Computed values

formula & symmetry & system & functional & remark & result \\
\hline
Ba1 H6 Pb1 & R-3m & under an applied pressure of 8 GPa & PBE & doubtful & density of states within about 0.2 eV of the Fermi level 0.015 states/eV per atom \\
zinc silicon nitride & P-6m2 & under an applied pressure of 3 GPa & PBE+D4 & - & density of states within about 0.2 eV of the Fermi level 0.263 states/eV per atom; mean Fermi velocity 5.243 10⁵ m/s \\